First-principles data

| compound | space group | system | method | longitudinal (P-wave) modulus fed into AMSET [GPa] |
|---|---|---|---|---|
| orthorhombic ZnAs | - | temperature: 300, bands: hse06, carriers: electrons, doping: 19 | strained cells' stresses (r²SCAN) | 132 |
| B2CS | I-42d | - | strained cells' stresses (r²SCAN) | 517 |